Al2CuAsTe2 in I-4m2 | GGA-PBEsol | calculated bandgap energy: 0.80 eV